Calculated properties

Task: estimate the rev-vdW-DF2//r2SCAN+rVV10 result for the reaction H* + H* → H2(g) (recombinative desorption) at a threefold atom at the trench's edge and the dimer atom that it bears (In-H and As-H) on otherwise clean (001) surface of InAs in the β2(2×4) structure (surface cell area 2.96 nm²) (remark: not checked against measurements).
Answer: reaction energy ΔE$_r$ to the isolated products -0.16 eV, reaction energy to the adsorbed products, before desorption -0.21 eV and energy required to desorb the gaseous product 0.05 eV